Simulation summary

DFT-r2SCAN run on FeIn2Si (Cm) finished: density = 6.92 g/cm³, energy above competing phases = 101 meV/atom, cohesive energy = 3.57 eV/atom, states at Fermi level = 0.38 per eV per atom
DFT-r2SCAN run on SrNiF6 (R-3) finished: density = 4.55 g/cm³, energy above competing phases = -139 meV/atom, cohesive energy = 4.21 eV/atom